Simulation summary

- tetragonal GaAl2P3 (gallium aluminum phosphide) (No. 119), (001) in-plane biaxial strain of -1%: GFN1-xTB (tight binding) volume 21.5 Å³/atom